[r2SCAN+rVV10] strontium manganese antimonide SrMn₂Sb₂ (I4/mmm): magnetization M = 0.0 μ_B/atom